{"formula": "CoFe3Sb2(PO4)6", "sg": "R3", "xc": "r²SCAN+U", "mean Bader charge (Co) [e]": 1.83, "mean Bader charge (Fe) [e]": 2.08, "mean Bader charge (Sb) [e]": 2.10, "mean Bader charge (P) [e]": 3.89, "mean Bader charge (O) [e]": -1.48}
{"formula": "Yb3P2S8", "sg": "P-3m1", "xc": "r²SCAN+rVV10", "mean Bader charge (Yb) [e]": 1.60, "mean Bader charge (P) [e]": 1.30, "mean Bader charge (S) [e]": -0.93}
{"formula": "MgGa", "sg": "Cmcm", "xc": "DFT (r2SCAN)", "mean Bader charge (Mg) [e]": 1.53, "mean Bader charge (Ga) [e]": -1.53}
{"formula": "V5Mo2Al", "sg": "I4/mmm", "xc": "DFT (r2SCAN)", "mean Bader charge (V) [e]": 0.41, "mean Bader charge (Mo) [e]": -0.92, "mean Bader charge (Al) [e]": -0.19}